Simulation summary

Formula	Symmetry	Case	Method	Remark	Result
hydroxylated α-quartz SiO₂(101̄0) with 7.6 vicinal silanols nm⁻²	-	etch step (*O)2SiF2 + H2O(g) → (*O)SiF2(OH) + *OH (H2O breaking the Si-O back bond; once the site has reacted with 1 HF), 1.31 nm² supercell	rev-vdW-DF2//r2SCAN+rVV10	not checked against measurements	reactant adsorption energy (negative if bound) -0.70 eV; ΔE (separated reactants → product) -0.46 eV
aqueous-phase reaction of HF₂⁻ with SiH(SiH₃)₂-SiH₃ (Si cluster model) that breaks the Si-Si bond	-	explicit solvation by 6 further H2O, 1 mol dm⁻³ etchant, by an associative mechanism	ωB97M-V/SMD//B3LYP-D4	this method missed its lab check; rough, as its top isn't a saddle	ΔG‡(25 °C, largest rise from reactants or any earlier minimum) 123.8 kJ mol⁻¹; base-10 logarithm of the per-bond Eyring rate in s⁻¹ at 25 °C and an etchant concentration of 1 mol L⁻¹ -8.9; per-bond log_10(k_TST/L mol⁻¹ s⁻¹) at 25 °C in the dilute limit -8.9
cubic Y2O3	Ia-3	Zr on Y's site next to interstitial O, charge 0, spin 1/2, on the Y site with 6 O at a mean 2.28 Å, about C1 symmetry, nucleus: Zr with 7 O at 2.12 to 2.25 Å, part of the defect, 2.12 Å from the atom with the most spin	HSE06 hybrid DFT	this charge is never the stable one; the isotropic part is numerically unsure by about 3 MHz; the isotropic part lacks core polarization	⁹¹Zr principal hyperfine coupling constant of smallest magnitude 13.9 MHz; ⁹¹Zr hyperfine interaction tensor eigenvalue of second-largest magnitude 14.8 MHz; ⁹¹Zr principal hyperfine coupling constant of largest magnitude 16.4 MHz
AlN	-	Mg_Al–Ge_Al pair, charge -1, spin 1/2, about C1 symmetry, nucleus: Ge with 4 N at 1.90 to 2.00 Å, part of the defect and with the most spin	r2SCAN on HSE06 geometries	this charge is never the stable one	⁷³Ge quadrupolar coupling constant 40.4 MHz; integrated spin magnetization in the atom's Voronoi volume 0.275 electrons
H at an interstitial site near the interface between (11̄00)-oriented 4H-SiC and its SiO₂ overlayer	-	1.8 Å into the amorphous SiO2 from interface 2, bonded to 1 O at charge +1, bonded to 1 C at charge -1, Fermi level at the VBM of 4H-SiC, against H2 molecules	r2SCAN meta-GGA	one site in one model; the H stays a proton, with its electrons on the stack's own atoms; not checked against measurements	E_form(q = 0) -0.16 eV
CoSi₂	No. 225	fluorite phase, (110)[11̄0] shear deformation with the remaining strain components free to relax	DFT (PBEsol)	-	shear stress (true) at 1.4% applied shear strain 0.72 GPa; shear stress (true) at 3.5% applied shear strain 1.78 GPa; shear stress (true) at 7% applied shear strain 3.55 GPa; shear stress (true) at 10.5% applied shear strain 5.43 GPa; shear stress (true) at 14% applied shear strain 7.33 GPa; shear stress (true) at 17.5% applied shear strain 9.26 GPa
Rh	No. 225	stretched along [211], otherwise unconstrained	r2SCAN meta-GGA	run without spin, though a magnetic state lies lower at the highest stress; past the first instability in r2SCAN	min. Rh-Rh distance at max. stress (neighbors defined at zero strain) 2.61 angstrom; maximum Rh-Rh distance at maximum stress among pairs that are neighbors at zero strain 2.98 angstrom
sinoite (Si₂N₂O)	-	O_N–Al_Si pair, charge +1, spin 1/2, about C1 symmetry, nucleus: O with 2 Si at 1.60 to 1.64 Å, 2.65 Å from the atom with the most spin	HSE06 hybrid DFT	-	isotropic hyperfine parameter a for ¹⁷O -10.9 MHz; ¹⁷O anisotropic HFCC A_aniso (A∥ = A_iso + 2A_aniso) -5.08 MHz; ¹⁷O quadrupolar coupling constant C_Q -5.13 MHz; nuclear quadrupole coupling asymmetry η 0.23; integrated spin magnetization in the atom's Voronoi volume 0.026 electrons; s-projected spin magnetization within the atom's PAW sphere 0.002 electrons
reactant complex of the gas-phase oxidative addition Ru(Me-amd)2(CO) + CH4 → RuH(Me-amd)2(CH3)(CO)	-	singlet; Me-amd: N,N'-dimethylacetamidinate	PBE0-D3(BJ)//ωB97X-D3(BJ)	not checked against measurements	relative enthalpy at 298 K (vs. separated reactants) -20.1 kJ mol⁻¹
Si	-	Naᵢ–Au_Si pair, charge +1, spin 1/2, about Cs symmetry, nucleus: Si with 3 Si at 2.28 to 2.47 Å, 1 Au at 2.49 Å and 1 Na at 2.57 Å, 3.84 Å from the atom with the most spin	r2SCAN on HSE06 geometries	the ground state is unsure	integrated spin magnetization in the atom's Voronoi volume -0.011 electrons
clean InN(0001̄) 2x2, In adatom model	-	reaction Ga(C2H5)3(g) → Ga(C2H5)2* + C2H5* (dissociative adsorption; Ga(C2H5)2 goes to the N rest atom and C2H5 to the In adatom) at an adatom and the nearest rest atom (bare In and bare N), surface cell area 1.30 nm²	RPBE//r2SCAN+rVV10	r2SCAN+rVV10 missed its lab check on barriers; a barrierless path may exist; a lower path may exist	surface reaction barrier from the adsorbed reactant, E_act 0.05 eV; apparent activation energy (TS relative to the separated reactants) -0.52 eV; reverse barrier 1.31 eV
gas-phase oxygen transfer Mo(EtCp)2 + N2O → MoO(EtCp)2 + N2	-	-	PBE0-D3(BJ)//ωB97X-D3(BJ)	the same calculation in ωB97M-V missed its lab check on activation energies; a far lower saddle may exist	enthalpy of activation at 298 K (triplet pathway, from separated reactants) 1.3 kJ mol⁻¹
the aqueous equilibrium [Au(C2O4)(H2O)2]⁺ + C2O4²⁻ ⇌ [Au(C2O4)2]⁻ + 2 H2O	-	ligand, in any protonation state: oxalate	ωB97M-V/SMD//B3LYP-D4 with 12 explicit outer waters	this method missed its lab check; the method's mean absolute error on like measurements is 2.5 log units	log stability constant (log₁₀ K) at 25 °C 8.8; Δ_rG° at 25 °C -50.0 kJ mol⁻¹
C	No. 227	point defect Li_C, charge +1, spin 1, about C3v symmetry, nucleus: C with 4 C at 1.54 to 1.57 Å, 4.45 Å from the atom with the most spin, mean of 3 alike	HSE06 hybrid DFT	may be spin-contaminated	isotropic HFCC for ¹³C -7.90 MHz; b(¹³C) (where A∥ = a + 2b) -1.68 MHz; integrated spin magnetization in the atom's Voronoi volume -0.026 electrons; s-projected spin magnetization within the atom's PAW sphere -0.003 electrons; site-projected net spin of p character (PAW sphere) -0.018 electrons
outward diffusion of hydrogen at the ε-TaN(101̄1) surface with N termination	-	9.5×10¹⁴ H atoms/cm² adlayer (8 per cell), weakest-bound atom, others on the surface, most stable site 2.15–4.3 Å deep → most stable site ≤ 2.15 Å deep, no tunneling correction	RPBE + harmonic transition-state theory on rescaled rev-vdW-DF2 geometries and vibrations	not checked against measurements	common logarithm of the first-order rate constant (s⁻¹) at 200 °C -8.4; common logarithm of the first-order rate constant (s⁻¹) at 300 °C -4.6; common logarithm of the first-order rate constant (s⁻¹) at 400 °C -1.9
uncovered (110) face of molybdenum	-	band of the C-C stretch of CH bonded to two C and Mo (mixed with the bend of CH bonded to two C and two Mo; C-C stretch of CH bonded to two C and two Mo; the 2nd highest in wavenumber of 3 such; one mode per cell) at the reacting site after the step C5H5* → C5H4* + H* (earlier: Cp is adsorbed alone), 1.1 nm² supercell	DFT (PBEsol)	such values missed their lab check in r2SCAN+rVV10; the product may have lower forms	harmonic vibrational frequency 1277 cm⁻¹